formula & symmetry & system & theory & remark & result \\
\hline
orthorhombic Rh$_{2}$Si & Pnma & Si$_\text{Rh}$, 4-fold Wyckoff position with site symmetry .m., lowest-energy such configuration found & r2SCAN + dilute-defect thermodynamics & not checked against measurements & effective (Arrhenius) formation energy at 300 °C (stoichiometric crystal) 2.72 eV; effective (Arrhenius) formation energy at 300 °C (0.2 at.% excess Rh) 4.14 eV; effective (Arrhenius) formation energy at 300 °C (0.2 at.% excess Si) -0.01 eV \\
an isolated pair of neutral Zn and Hg atoms & - & lowest electronic state found, classical scattering by the repulsive part of the potential, by centre-of-mass energy & scalar-relativistic CCSD(T) & not checked against measurements & momentum-transfer cross section (at 100 eV) 4.80 Å²; momentum-transfer cross section (at 300 eV) 3.08 Å² \\
amorphous In-Zn oxide (In:Zn = 1:3) & - & O atom (bonded to 1 In and 2 Zn; to 1 In and 3 Zn without the defect; 3.03 Å from the defect) at an O vacancy holding one H (charge +1; as H on metal; the missing O was bonded to 1 In and 3 Zn; nearest metals Zn at 1.9 Å, Zn at 1.9 Å, Zn at 2.5 Å, In at 2.7 Å and In at 3.3 Å) & r2SCAN meta-GGA & not checked against measurements; a learned potential made the glass; the structure isn't a minimum in HSE06; without the cell's charged background, about 0.2 eV higher per unit of positive charge; with the core hole its sign may differ & initial-state O 1s binding-energy shift (relative to its element's mean in the defect-free film) -0.53 eV; initial-state O 1s binding-energy shift (relative to the same atom without the defect) -0.12 eV \\
zincblende AlP & F$\bar{4}$3m & H$_\text{P}$, charge state +2, off-center H, free-carrier scattering neglected, defect concentration 1×10²⁰ cm⁻³ & HSE06 (partly with r2SCAN force constants) + T-matrix and Boltzmann transport & the same calculation in r2SCAN missed its lab check on dopants that give free carriers; the defect's scattering is probably a little low & lattice thermal conductivity at 300 K (free paths limited by boundaries to 20 nm) 9.37 W/(m K); lattice thermal conductivity at 300 K (free paths limited by boundaries to 100 nm) 16.5 W/(m K); lattice thermal conductivity at 300 K (free paths limited by boundaries to 1000 nm) 26.1 W/(m K) \\
product complex (PC) for the ligand exchange WCl$_{5}$(g) + SiH(CH$_{3}$)$_{3}$(g) → WHCl$_{4}$(g) + SiCl(CH$_{3}$)$_{3}$(g) & - & spin multiplicity 2 & r2SCAN-D4//ωB97X-D3(BJ) & not checked against measurements; strong spin-orbit coupling is left out & enthalpy at 298 K relative to the separated reactants -49.5 kJ/mol \\
unsupported 8-cation-layer (011) slab cleaved from ferroelectric o-ZrO$_{2}$ (Pca21) & - & polar axis c, with 1 × (O²⁻ added on the positive face and O²⁻ taken off on the negative face) per 38 Å² cell & r2SCAN+rVV10 & not checked against measurements; it may have no barrier to the lower form; only metastable & mean bond length of O bound to 2 cations (at the polarization's negative face) 2.06 Å; mean Bader charge of O bound to 2 cations (at the polarization's negative face) -1.33 e; mean bond length of O bound to 3 cations (at the polarization's negative face) 2.13 Å; mean Bader charge of O bound to 3 cations (at the polarization's negative face) -1.32 e \\
*N$_{2}$H$_{4}$ + *Cl → *NH$_{2}$NH + *HCl step over N-terminated ε-phase TaN(10$\bar{1}$1) & - & - & r2SCAN+rVV10//rev-vdW-DF2 & the same calculation in rev-vdW-DF2 missed its lab check; probably too high; only an estimate, as no saddle converged; a reactant or product has no intact minimum & activation barrier from the separately adsorbed reactants 2.05 eV \\
α-cristobalite SiO2(101) with 4.9 single silanols per nm² & - & gain peak (mostly the O-H stretch of hydrogen-bonded OH bonded to Si) in the infrared difference spectrum (after less before, reacting groups only, field normal to the surface, 20 cm-1 line width) of the step O-H* + Ru(EtCp)(dmpd) → O-Ru(EtCp)* + Hdmpd (dmpd = 2,4-dimethylpentadienyl), 1.6 nm² cell & r2SCAN+rVV10 & such values missed their lab check in r2SCAN+rVV10; the product may have lower forms & harmonic wavenumber 3506 cm-1 \\
*Co(CO) → *Co + *CO on Co(0001) & - & - & harmonic transition-state theory on r2SCAN+rVV10//rev-vdW-DF2 & the same calculation in rev-vdW-DF2 missed its lab check on barriers & log10 of the forward rate constant in s⁻¹ (200 °C) 12.2; log10 of the forward rate constant in s⁻¹ (300 °C) 12.3; log10 of the forward rate constant in s⁻¹ (400 °C) 12.4; log10 of the backward rate constant in s⁻¹ (300 °C, per site at unit coverages) 11.3 \\
gas-phase silyl group transfer between SnCl$_{2}$ and SiH$_{4}$ producing Sn(SiH$_{3}$)Cl and HCl & - & - & PW6B95-D3(BJ)//ωB97X-D3(BJ) & not checked against measurements & reaction enthalpy at 298 K 134.8 kJ/mol \\
gaseous Ta(NMe2)5 & - & name: pentakis(dimethylamido)tantalum (PDMAT) & r2SCAN-D4//ωB97X-D3(BJ) & not checked against measurements & vertical ionization energy 6.39 eV; adiabatic ionization energy 5.96 eV \\
Pca2₁ Hf$_{0.5}$Zr$_{0.5}$O$_{2}$ with 12.5% Al on cation sites and 6.25% F on anion sites & - & zero external stress, single Hf$_{14}$Zr$_{14}$Al$_{4}$O$_{60}$F$_{4}$ SQS cell, concerted ferroelectric switching via tetragonal geometry & DFT-LDA & the same calculation in r2SCAN+rVV10 missed its lab check; a more distorted form of the stress-free polar phase is lower; the tetragonal structure is distorted; real films switch at far lower fields & intrinsic coercive field from the path's steepest slope (forward) 16.4 MV/cm; intrinsic coercive field from the path's steepest slope (backward) 16.0 MV/cm \\
ZrSi2-type LuGe$_{2}$ & - & DFT-r2SCAN optimised structure, c$_{0}$ < a$_{0}$ < b$_{0}$ & LAK & - & ballistic conductance per area (across the (111) plane) 0.630 ×10¹⁵ S/m² \\
reactant complex of the gas-phase oxidative addition Ir(acac) + CH3OH → IrH(CH3O)(acac) & - & singlet; acac: acetylacetonate & PBE0-D3(BJ)//ωB97X-D3(BJ) & not checked against measurements & enthalpy at 298 K relative to the separated reactants -113.6 kJ/mol \\
gas-phase dissociative ionization e⁻ + Ru(CO)2(PMe3) → Ru(CO)(PMe3) + CO⁺ + 2 e⁻ & - & - & B2GP-PLYP-D3(BJ)//ωB97X-D3(BJ) & not checked against measurements; a ground state's spin is unsure & thermochemical threshold energy at 0 K 16.00 eV \\
a stack of α-In2Se3-type Ga2Se3 (fourfold side down), α-In2Se3-type Ga2Se3 (fourfold side up) and α-In2Se3-type Ga2Se3 (fourfold side down) (bottom to top) in AbBcA BaCcB CaAbC stacking & - & sites lettered from the bottom, anions in capitals & DFT-LDA & not checked against measurements & mean electrostatic potential at layer 2's atoms minus layer 1's (from the bottom) 64.4 mV; mean electrostatic potential at layer 3's atoms minus layer 2's (from the bottom) -40.4 mV \\
layer of surface-bound CHC on (021)-oriented ZrSi$_{2}$ with silicon termination (unit cell with c < a < b) & - & 0.92 nm² of surface per periodic cell & rev-vdW-DF2 & - & work function (5.5 per nm²) 4.24 eV; mean Bader charge per adsorbate (5.5 per nm²) -2.17 e; work function (6.6 per nm²) 4.23 eV; mean Bader charge per adsorbate (6.6 per nm²) -2.15 e \\
In at the bcc Mo Σ9 (221)[1$\bar{1}$0] symmetric tilt GB & - & one solute per 0.89 nm² of boundary area & DFT (PBEsol) & the same calculation in r2SCAN missed its lab check & segregation energy from a substitutional site in bulk Mo (negative if bound) (most stable site) -1.21 eV \\
cubic AlOs & Pm$\bar{3}$m & V$_\text{Al}$ & RPBE + defect scattering theory & not checked against measurements; spin-orbit coupling would change it & residual resistivity in the dilute limit 5.89 μΩ cm per at.% \\
bixbyite In$_{2}$O$_{3}$ & Ia$\bar{3}$ & V$_\text{O}$, M$_{tot}$ = 0 μ_B at q = +2, M$_{tot}$ = 1 μ_B at q = +1 & DD-r2SCAN & - & mass-weighted displacement ΔQ between the charge states (+2/+1) 2.65 amu^½ Å; largest displacement of an atom between the charge states (+2/+1) 0.13 Å \\
CH$_{3}$CHCH$_{2}$* dissociation to CH$_{2}$CHCH$_{2}$* + H* on the CoSi(100) surface exposing both Co and Si & - & - & rev-vdW-DF2 & this method missed its lab check & activation barrier from the adsorbed reactant 0.61 eV; energy of the transition state relative to the gas-phase reactant -0.71 eV \\
cubic ScAl$_{3}$ & Pm$\bar{3}$m & free-standing 3.07 nm thick (111) film, 13-atomic-layer slab, ordered N adsorption on the top side at a coverage of 3.5 × 10¹⁴ atoms/cm² & PBEsol on rescaled r2SCAN geometries & not checked against measurements & adsorption energy per N atom (against ½ N2, negative if bound, without zero-point energy) -1.30 eV \\
bare (0001) face of ruthenium & - & (cyclopentadienyl)tris(dimethylamido)hafnium adsorbed on a full inhibitor layer of 3-hexyne (bound by hexyne → C6H9* + ½ H2; 3.2 per nm²), cell footprint 1.57 nm² & r2SCAN+rVV10 & not checked against measurements & molecular adsorption energy (negative if bound) -0.86 eV \\
W substituting for In, with extra H, close to the interface of amorphous Al$_{2}$O$_{3}$ with bixbyite-type In$_{2}$O$_{3}$(001) & - & 0.9 Å from interface 1, on the bixbyite In$_{2}$O$_{3}$ side & r2SCAN meta-GGA & one site in one model; shallow levels aren't counted; the passivant doesn't stay bonded at the defect; its depth differs with its charge & stable charge across the gap of bixbyite In2O3 4 e \\